crystal & space group & system & method & remark & surface formation energy [J m-2] \\
\hline
Pt2AgGa2 & P4/mbm & (100) surface, 7.4 Å film & HSE06 & doubtful: it includes the strain energy of another functional's geometry & 1.52 \\
Ag3 Cu1 & R-3m & (11-20) face, 4.2 Å film & r2SCAN & - & 1.15 \\